compound, symmetry, system, method, surface energy [J/m2]
Mg4CdS5, C2/m, (31-2) surface, r²SCAN+rVV10, 0.6